Q: What does HSE06 give for a neutral vacancy on the rhodium sublattice in MnRh2TeO8 (space group P2/m) (24-atom cell, from the pure elements) (remark: doubtful: it includes the strain energy of another functional's geometry)?
A: The defect formation energy is 5.50 eV.

Q: What does HSE06 give for a neutral Si vacancy in Mg2Pd3Si (space group R-3m) (24-atom cell, from the pure elements) (remark: doubtful: it includes the strain energy of another functional's geometry)?
A: The defect formation energy is 2.60 eV.